DFT results

displacement of H2O from [Au(H2O)4]³⁺ by C6H5N3 to form [Au(C6H5N3)(H2O)3]³⁺ in aqueous solution, ligand, in any protonation state: benzotriazole
functional: ωB97M-V/SMD//B3LYP-D4 with no outer waters
remark: this method missed its lab check; the method's mean absolute error on like measurements is 8.1 log units
log10 of the binding constant at 25 °C: 12.2
standard Gibbs energy of reaction at 25 °C: -69.6 kJ/mol

complexation equilibrium [Cu(H2O)4]⁺ + C3H3N2⁻ ⇄ [Cu(C3H4N2)(OH)] + 3 H2O in water, ligand, in any protonation state: pyrazole
functional: r²SCAN-D4/SMD//B3LYP-D4 with no outer waters
remark: the same calculation in ωB97M-V/SMD missed its lab check; the method's mean absolute error on like measurements is 8.8 log units
log10 of the binding constant at 25 °C: 22.0

displacement of H2O from [Cr(H2O)6]³⁺ by C2H7NO to form [Cr(C2H7NO)(H2O)5]³⁺ in aqueous solution, ligand, in any protonation state: ethanolamine
functional: LC-ωPBE-D3(BJ)/SMD//B3LYP-D4 with no outer waters
remark: the same calculation in ωB97M-V/SMD missed its lab check; the method's mean absolute error on like measurements is 8.8 log units
log10 of the binding constant at 25 °C: 11.7

the aqueous equilibrium [Co(H2O)6]³⁺ + HPO4²⁻ ⇌ [Co(HPO4)(H2O)5]⁺ + H2O, ligand, in any protonation state: phosphate
functional: ωB97M-V/SMD//B3LYP-D4 with 12 explicit outer waters
remark: this method missed its lab check; the method's mean absolute error on like measurements is 1.8 log units
log10 of the binding constant at 25 °C: 9.2
standard Gibbs energy of reaction at 25 °C: -52.4 kJ/mol

displacement of H2O from [Ru(H2O)6]³⁺ by CH5N to form [Ru(CH5N)(H2O)5]³⁺ in aqueous solution, ligand, in any protonation state: methylamine
functional: r²SCAN-D4/SMD//B3LYP-D4 with no outer waters
remark: the same calculation in ωB97M-V/SMD missed its lab check; the method's mean absolute error on like measurements is 8.8 log units
log10 of the binding constant at 25 °C: 12.2

the aqueous equilibrium [Hf(H2O)8]⁴⁺ + F⁻ ⇌ [HfF(H2O)7]³⁺ + H2O
functional: DLPNO-CCSD(T)/CBS//B3LYP-D4 plus ωB97M-V/SMD solvation with no outer waters
remark: the same calculation in ωB97M-V/SMD missed its lab check; the method's mean absolute error on like measurements is 9.5 log units
log10 of the binding constant at 25 °C: 30.4

complex formation equilibrium [In(H2O)6]³⁺ + C2H8N2 ⇄ [In(C2H8N2)(H2O)4]³⁺ + 2 H2O in aqueous medium, ligand, in any protonation state: ethylenediamine
functional: DLPNO-CCSD(T)/CBS//B3LYP-D4 plus ωB97M-V/SMD solvation with no outer waters
remark: the same calculation in ωB97M-V/SMD missed its lab check; the method's mean absolute error on like measurements is 9.5 log units
log10 of the binding constant at 25 °C: 17.7

displacement of one H2O from [Fe(NO3)(H2O)5]²⁺(aq) by NO3⁻(aq) to form [Fe(NO3)2(H2O)4]⁺(aq), ligand, in any protonation state: nitrate
functional: r²SCAN-D4/SMD//B3LYP-D4 with 12 explicit outer waters
remark: the same calculation in ωB97M-V/SMD missed its lab check; the method's mean absolute error on like measurements is 1.9 log units
log10 of the binding constant at 25 °C: -3.1